{"formula": "TaTiB2", "sg": "Amm2", "xc": "Meep, on r2SCAN", "dense L/S contrast of the mask [%]": 96.2, "two-pitch best-focus delta of the mask [nm]": 5.8}
{"formula": "InAl4As5", "sg": "C2221", "case": "(510) surface", "xc": "r2SCAN+rVV10", "surface energy γ [J/m^2]": 0.91}
{"formula": "ZnCo", "sg": "C2221", "case": "(310) face", "xc": "DFT-r2SCAN", "surface energy γ [J/m^2]": 1.80}
{"formula": "BiSn3Hg4Ra8", "sg": "P4/mmm", "xc": "DFT-r2SCAN", "shear modulus of elasticity [GPa]": 15, "tensile modulus [GPa]": 38}
{"formula": "CuLiSe", "sg": "F-43m", "xc": "DFT-r2SCAN", "calculated bandgap [eV]": 0.92}
{"formula": "Be2Co4Ge3", "sg": "R-3m", "case": "(0001) face, NM calculation", "xc": "DFT-r2SCAN", "workfunction [eV]": 4.94}
{"formula": "KCaLaO2F4", "sg": "Cm", "xc": "DFT-PBEsol", "shear modulus of elasticity [GPa]": 20, "tensile modulus [GPa]": 54}
{"formula": "Ni5O6", "sg": "C2/m", "xc": "r2SCAN+U", "enthalpy of formation [eV atom⁻¹]": -1.07}